DFT results

titanium molybdenum nitride (TiMoN2) (P-3m1), (10-10) slab, 7.3 Å film by rVV10 => electron work function 4.47 eV